Computed values

vdW-DF2 predicts that AgAuCu$_2$F$_{12}$ (space group C2) has a largest on-site spin moment of 0.586 μB.

SevenNet-l3i5 (machine-learned potential) gives Mg$_4$Pt$_4$Zn$_3$In (space group P$\bar{4}$3m) a Hill shear modulus of 7.91 GPa, a modulus of elasticity (Hill average) of 23.02 GPa, a max. Γ phonon freq. (computed cell) of 214.3 cm⁻¹, a ΔH$_{mix}$ relative to MgPtIn (F$\bar{4}$3m) and MgPtZn (F$\bar{4}$3m) of 9.412 meV/atom, a Poisson's ratio (Hill) of 0.456 and a polycrystalline longitudinal elastic wave velocity v$_l$ of 3.412 km/s.

r²SCAN predicts that Y$_5$ScPt$_6$ (space group C2/m) has a DOS near E$_F$ (about ±0.4 eV) of 0.539 states/eV per atom.

PBEsol gives a nanosheet of SrGe$_2$I$_6$ a conduction band minimum below the vacuum level of 3.71 eV.

r²SCAN gives a neutral zirconium vacancy defect in a sheet of ZrF$_4$ (40-atom host supercell) a valence band maximum below the vacuum level of 9.80 eV.

HSE06 gives the (100) surface of Cd2Hg2ZnS5 (space group I-4m2) (4.0 Å film) a valence band maximum below the vacuum level of 6.27 eV.

r2SCAN+rVV10+SOC gives a nanosheet of NbPo$_2$H (space group R3m) (2-layer stack) a valence band maximum below the vacuum level of 4.28 eV.

WC gives the (11$\bar{2}$0) surface of WC-type HfS (space group P$\bar{6}$m2) (8.4 Å slab) a DOS near E$_F$ (about ±0.2 eV) of 0.669 states/eV per atom.

PET-OMat-S (machine-learned potential) gives Ni$_4$Cu$_5$ (space group I4/mmm) a Hill shear modulus of 69.65 GPa, a modulus of elasticity (Hill average) of 184.0 GPa, an elastic modulus C$_{11}$ of 290.1 GPa, an elastic modulus C$_{12}$ of 80.41 GPa, an elastic modulus C$_{13}$ of 144.0 GPa and an elastic modulus C$_{33}$ of 224.4 GPa.

HISS gives AgAt (space group F$\bar{4}$3m) a calculated smallest direct gap of 1.837 eV.

r²SCAN gives K$_2$MnGeF$_6$ (space group R$\bar{3}$) a net magnetization of 0.50 μB/atom.

WC predicts that the (100) surface of AuCu2Zn (space group I-4m2) (9.4 Å film) (remark: doubtful: it includes the strain energy of another functional's geometry) has a surface energy of 1.47 J/m².